First-principles data

InGaZnO₄ (amorphous, low density, 5.24 g/cm³), O atom (bonded to 2 In, 1 Ga and 1 Zn; 2.82 Å from the defect) at interstitial H (charge +1; as a hydroxyl; nearest metals Ga at 2.5 Å, Zn at 2.7 Å, In at 2.9 Å, Ga at 3.0 Å and In at 3.0 Å) / r2SCAN (remark: not checked against measurements; a learned potential made the glass; without the cell's charged background, about 0.2 eV higher per unit of positive charge; with the core hole its sign may differ) / ΔEB(O 1s, initial state) with respect to the pristine-film O average: 0.42 eV / initial-state oxygen 1s core-electron binding energy minus that of the same atom without the defect: 0.18 eV